compound	space group	system	theory	remark	result
Ge3Se2Te	P3m1	-	r2SCAN+rVV10	-	calculated band gap 0.53 eV
TaNi7	P-6m2	-	r2SCAN	-	lattice constant a 5.050 Å; lattice constant c 4.079 Å; density 10.91 g/cm³; mean distance to the nearest neighbour 2.476 Å
Y4CoRhPd	P2/m	-	GAM	-	formation energy -0.21 eV per atom
GeN	Pnnm	-	r2SCAN	-	bulk modulus 80 GPa
RbAlAsH	P63mc	-	vdW-DF3-opt1	-	volume 22.8 Å³ per atom
Ta6WSi	Pm-3	-	SevenNet-0 (machine-learned potential)	-	volume 17.4 Å³ per atom
La2PtCuAl4	Amm2	-	r2SCAN	-	bulk modulus 83 GPa
Cs2AgCuBr6	I4/mmm	+3% biaxial strain in the (001) plane, other dimensions held	r2SCAN	-	energy relative to the unstrained cell 7.605 meV/atom; mean in-plane stress, positive in tension 1.164 GPa
MgFePd6	P4/mmm	under biaxial strain of -1% in the (001) plane	PET-OMat-S (machine-learned potential)	-	energy relative to the unstrained cell 1.245 meV/atom; mean in-plane stress, positive in tension -1.358 GPa
Ge2SeTe	-	sheet, +3% uniaxial strain along a shortest lattice vector, other dimensions held	LDA	doubtful	electron affinity 4.00 eV
Ba2CaRuSe6	I4/m	under biaxial strain of -1.2% in the (001) plane	r2SCAN	-	largest spin moment on one atom 0.000 μB; energy relative to the unstrained cell 3.795 meV/atom; mean in-plane stress, positive in tension -1.889 GPa
C8O4S2	Pnnm	-	rVV10	doubtful	electron effective mass 2.60 electron masses
VSn3S3Se5	Pm	-	rev-vdW-DF2	-	lattice constant a 5.992 Å; lattice constant b 3.708 Å; lattice constant c 13.08 Å; density 5.138 g/cm³; mean distance to the nearest neighbour 2.564 Å; β of the conventional cell 92.26 °
C2N2Te3	Pnma	-	LDA	-	electron effective mass 0.58 electron masses
Sc4RhCo2Mg	R-3m	-	r2SCAN	doubtful: a missing or small moment may come from starting with too little spin, or none	density of states within about 0.2 eV of the Fermi level 0.383 states/eV per atom
Ga6PAs5	C2	under uniaxial strain of +2% in the [100] direction	PBEsol	-	hole mass (harmonic mean over directions) 0.082 m_e; energy relative to the unstrained cell 2.760 meV/atom; uniaxial stress, positive in tension 1.997 GPa
MnFe5Ni	R3m	-	MEAM (force field)	-	elastic constant C44 37.11 GPa; Poisson's ratio (Hill average) 0.370; longitudinal speed of sound in a polycrystal 5.419 km/s; transverse speed of sound in a polycrystal 2.458 km/s; elastic Debye temperature 362.6 K
Mn4Fe3Ni	I4/mmm	-	RPA@PBEsol	doubtful: it includes the strain energy of another functional's geometry	formation energy 0.13 eV per atom
YScTl2Se4	P1	-	r2SCAN	-	formation energy -1.54 eV per atom
Ti2CSb	P63/mmc	-	SCAN	doubtful: it includes the strain energy of another functional's geometry	formation energy -0.80 eV per atom
ZrMoSn2S8	C2/m	-	PBEsol	-	density of states within about 0.4 eV of the Fermi level 0.455 states/eV per atom
GeTeF6	R-3	-	PBEsol	-	elastic constant C13 53.50 GPa; elastic constant C33 68.20 GPa; elastic constant C44 41.96 GPa; Poisson's ratio (Hill average) 0.348; longitudinal speed of sound in a polycrystal 5.052 km/s; transverse speed of sound in a polycrystal 2.436 km/s
V2GaC	P63/mmc	+1% [1-100] uniaxial strain, lateral dimensions fixed	HSE06	-	calculated band gap 0.00 eV
MnCr3Ga4	P4/mmm	-	PBEsol	-	lowest optical phonon at the zone centre (negative if imaginary) 90.17 cm⁻¹